At the vdW-DF level, TaCuIrCo (Pmmm) shows a calculated band gap E_g of 0.00 eV.

According to GGA-PBEsol, ScIn2AlO6 (scandium indium aluminum oxide) (R3) has a bulk modulus K of 185 GPa.

According to PET-MAD-S 1.6 (machine-learned potential), InAl3Sb4 (indium aluminum antimonide) (Amm2) (on the lattice of GaAl3Sb4) (remark: without LO-TO splitting) has a highest-frequency Γ mode without LO–TO splitting of 337 cm-1.

At the GGA-PBE level, WMo3 intermetallic (P2/m) (+4.5% uniaxial strain along [100], other dimensions held) shows an electronic density of states near the Fermi level (within about 0.2 eV) of 0.596 states/eV per atom, an average Fermi velocity of 6.680 10⁵ m/s, a ΔE vs. the undeformed cell of 36.97 meV/atom and an axial stress under uniaxial loading (tensile positive) of 15.70 GPa.

At the PET-OMat-S (machine-learned potential) level, Co5Pd intermetallic (Amm2) shows an E_f of 0.04 eV atom⁻¹.

At the GGA-PBEsol level, AlIn3N2As2 (Pm) (-1.5% uniaxial strain along [100]) shows an a-axis length of 5.093 Å, a lattice parameter b of 3.663 Å, a c-axis lattice parameter of 8.066 Å, a theoretical density of 6.063 g/cm³, a nearest-neighbor distance averaged over all atoms of 2.183 Å and a shortest Al nearest-neighbour distance of 1.877 Å.

According to GGA-PBE, Al2InN3 (P-3m1) (-2% biaxial strain in the (0001) plane) has a ΔE vs. the undeformed cell of 14.34 meV/atom and an average in-plane stress (tensile positive) of -11.77 GPa.

According to GGA-PBE, Ag2AuSn intermetallic (Pmm2) (remark: doubtful: it includes the strain energy of another functional's geometry) has an E_f of -0.04 eV atom⁻¹.

According to PET-OMAD-S+D3(BJ) (machine-learned potential), InHF2 (P4/mmm) (-0.8% biaxial strain in the (001) plane) has a ΔE vs. the undeformed cell of 1.720 meV/atom and an average in-plane stress (tensile positive) of -2.170 GPa.

According to GGA-PBEsol, CdMnSe2 (cadmium manganese selenide) (Cm) (+1.6% biaxial strain in the (010) plane, other dimensions held) has a directionally averaged hole effective mass (harmonic mean) of 0.994 mₑ, a maximum local spin moment of 4.181 μB, a ΔE vs. the undeformed cell of 4.369 meV/atom and an average in-plane stress (tensile positive) of 1.701 GPa.

According to DFT-LDA, SiP2O7 (silicon pyrophosphate) (P63/m) has a CBM effective mass of 0.70 mₑ.

At the GGA-PBE level, TiSi (titanium monosilicide) (Cmmm) (+2% uniaxial strain along [100]) shows an electronic density of states near the Fermi level (within about 0.2 eV) of 0.555 states/eV per atom and an axial stress under uniaxial loading (tensile positive) of 1.962 GPa.